- 1T-vanadium(IV) selenide, lattice parameters set to PtSe₂ values: PBE+D3(BJ) average distance from each atom to its closest neighbor 2.526 angstrom, average of the 6 shortest interatomic distances from the V site 2.526 angstrom
- arsenopyrite iron arsenide sulfide, [100], [010] shear strain component = +6.75%: HSE06 computed minimum direct band gap 1.717 eV [observed: unstrained FeAsS (P21/c): band gap 0.78 eV]
- InGaAl₂SbAs₃ (Amm2, orthorhombic): MACE-MPA-0 (machine-learned potential) V/N 26.4 Å³/atom
- AlTaCSi (R3m, rhombohedral): r2SCAN E_f -0.22 eV/atom
- Ba₂BiNbO₆ (Amm2, orthorhombic): PBEsol (remark: doubtful) average electron effective mass 4.00 m0
- tetrachlorostannane (P2/c, monoclinic), +1.6% biaxial strain parallel to (001): HSE06@PBE computed band gap 3.78 eV
- LiAu₂H₆ (P321, trigonal): PET-OMat-S (machine-learned potential) frequency of the lowest Γ-point optical mode (negative values denote imaginary frequencies) -66.59 cm-1
- CaCeCo2O6 (R32), at 2 GPa: PBEsol V/N 10.1 Å³/atom
- monoclinic dilithium carbonate, -1.5% biaxial strain parallel to (100): PBE+D4 (remark: doubtful) harmonic average of the effective mass of holes over crystal directions 5.814 m0
- 1T-hafnium(IV) sulfide, [11̄00], [112̄0] shear strain component = +3.38%: LDA energy difference ΔE with respect to the unstrained lattice 4.609 meV per atom, shearing stress 2.107 GPa
- Ga₂Al₂SbAs₃ (R3m, rhombohedral): PET-MAD-S 1.6 (machine-learned potential) frequency of the lowest Γ-point optical mode (negative values denote imaginary frequencies) 48.60 cm-1
- Ga₃AlN₂As₂ (P3m1, trigonal), at 10 GPa: PBE relative volume change -9.069 %
- MoFe₂Al (Fm3̄m, cubic): MACE-MPA-0 (machine-learned potential) V/N 12.6 Å³/atom
- Ca3SnBr8 (P3m1): HSE06@PBE computed band gap 3.08 eV
- Cr₃PdSi₆ (C2/m, monoclinic): PBE lattice parameter a 5.879 angstrom, unit-cell parameter b 3.688 angstrom, c-axis lattice parameter 13.50 angstrom, cell angle beta (conventional cell) 97.80 degrees
- SnSi₃ (R3m, rhombohedral): LDA V/N 22.6 Å³/atom